Computed values

[r²SCAN] Ni2Al3 in P-3m1, D5₁₃ structure, uniaxial tension along [2-1-10], all other stress components relaxed (remark: not checked against measurements; in r2SCAN an instability sets in before the peak): engineering strain at the peak of the tensile stress–strain curve = 22.5 %
[RPBE] NbSi2 in P6222, C40 structure, in tension along [0001], other stresses relaxed (remark: not checked against measurements; in r2SCAN an instability sets in before the peak): engineering strain at the peak of the tensile stress–strain curve = 20 %
[RPBE] BeTe (beryllium telluride) in F-43m, tensile loading in the [100] direction, uniaxial stress state (remark: not checked against measurements; in r2SCAN an instability sets in before the peak): engineering strain at the peak of the tensile stress–strain curve = 45 %
[PBEsol] CdSe (cadmium selenide) in F-43m, tensile loading in the [100] direction, uniaxial stress state (remark: not checked against measurements; in r2SCAN an instability sets in before the peak): engineering strain at the peak of the tensile stress–strain curve = 42.5 %
[RPBE] RuO2 (ruthenium(IV) oxide) in P42/mnm, rutile-type, [001] uniaxial tension, all other stress components relaxed (remark: not checked against measurements; in r2SCAN an instability sets in before the peak): engineering strain at the peak of the tensile stress–strain curve = 18.9 %
[RPBE] HfC (hafnium monocarbide) in Fm-3m, tensile loading in the [100] direction, uniaxial stress state (remark: not checked against measurements; in r2SCAN an instability sets in before the peak): engineering strain at the peak of the tensile stress–strain curve = 20 %
[r²SCAN] ZnTe (zinc telluride) in F-43m, tensile loading in the [111] direction, uniaxial stress state (remark: not checked against measurements): engineering strain at the peak of the tensile stress–strain curve = 13.5 %
[RPBE] CuBe in Pm-3m, tensile loading in the [110] direction, uniaxial stress state (remark: not checked against measurements; in r2SCAN an instability sets in before the peak): engineering strain at the peak of the tensile stress–strain curve = 20 %
[r²SCAN] HfSi2 (hafnium disilicide) in Cmcm, C49 structure, axes c < a < b, in tension along [001], other stresses relaxed (remark: not checked against measurements; in r2SCAN an instability sets in before the peak): engineering strain at the peak of the tensile stress–strain curve = 25 %